Calculated properties

Within DFT (PBEsol), the (100) surface plane of In4GaTe4Se (#44) (6.4-Å-thick slab) is found to have an average DOS within approximately ±0.2 eV of the Fermi level of 0.445 states/eV per atom.
The (11-20) surface of Ir3Ni (P-6m2) (4.0 Å film) was studied in BLYP, where its average DOS within approximately ±0.2 eV of the Fermi level equals 1.885 states/eV per atom.
Within r2SCAN+SOC, the (110) surface plane of MgPd5Ag4 (#123) (8.9-Å-thick slab) is found to have an average DOS within approximately ±0.2 eV of the Fermi level of 0.308 states/eV per atom.
Pt5NiGeSi2 (#38) was studied in r2SCAN meta-GGA, where its average DOS within approximately ±0.2 eV of the Fermi level equals 0.220 states/eV per atom.